[r2SCAN+rVV10 with HSE06 band edges] SnSe on In2Se3-tet (remark: this method failed a lab check: barrier for holes): hole barrier from In2Se3-tet into SnSe = -0.805 eV
[r2SCAN+rVV10 with HSE06 band edges] Ca3GeO(110) on a WSe2(0001) substrate: hole barrier from Ca3GeO into WSe2 = 1.29 eV, electron barrier from WSe2 into Ca3GeO = 0.482 eV
[r2SCAN+rVV10] monolayer ZrS3 stacked on monolayer MgAl2Se4: interlayer binding energy = 13.9 meV Å⁻², interlayer spacing = 3.56 Å, interfacial dipole shift = 0.0959 eV
[r2SCAN+rVV10] Fm-3m Au(111) on P-3m1 Ba3MgNb2O9(0001): shortest film–substrate distance = 2.70 Å, interface dipole (ID) = 1.93 eV
[r2SCAN+rVV10] BAs(110)/BaSnO3(110) junction: ideal work of separation = 2.22 J m⁻², shortest film–substrate distance = 1.40 Å, interface dipole (ID) = 0.400 eV
[r2SCAN+rVV10] Fm-3m ThO2(110) on Fd-3m Ge(110), fit 2: ideal work of separation = 1.28 J m⁻², shortest film–substrate distance = 1.93 Å, interface dipole (ID) = -3.03 eV
[r2SCAN+rVV10] In(101)/ScAlO3(110) junction: shortest film–substrate distance = 2.21 Å, interface dipole (ID) = 0.758 eV
[r2SCAN+rVV10 with HSE06 band edges] CaTe(100) on a SrTiO3(100) substrate: hole barrier from CaTe into SrTiO3 = 3.23 eV, electron barrier from SrTiO3 into CaTe = 1.92 eV
[r2SCAN+rVV10 with HSE06 band edges] Re(0001)/CaF2(111) interface: Φ_Bn = 3.71 eV
[r2SCAN+rVV10] BaO2(001)/ZnO(11-20) junction: ideal work of separation = 1.34 J m⁻², shortest film–substrate distance = 2.07 Å, interface dipole (ID) = -1.83 eV
[r2SCAN+rVV10] HfTe5(010)/Pt3Te4(0001) junction: ideal work of separation = 0.255 J m⁻², shortest film–substrate distance = 3.80 Å, contact potential = -0.233 eV
[r2SCAN+rVV10 with HSE06 band edges] CaMg2As2(0001) on a MgI2(0001) substrate: hole barrier from CaMg2As2 into MgI2 = 3.96 eV, electron barrier from MgI2 into CaMg2As2 = 1.66 eV